Computed values

Calculations on the Cu3AuPd2(110) surface (P4/mmm) (thickness t = 4.3 Å) with SOGGA yield a workfunction of 5.15 eV.